Calculated properties

DFT-r2SCAN run on C at the Ir/β-Si3N4 coincidence phase boundary, (111) plane of Ir against (0001) plane of β-Si3N4, ground-state solute site, one solute per 1.60 nm² of interface, lattice-matched at 25:3 surface cells with a 30° twist, Si3N4 strained by 3.2% and 3.2% (remark: an idealized interface, with no sites tried inside the Si3N4) finished: C solute charge from Bader analysis = 0.45 e, C solute Voronoi volume = 10.8 Å³